AgGa5Se8 in P-4 was studied in r2SCAN+rVV10, where its formation energy equals -0.62 eV atom⁻¹.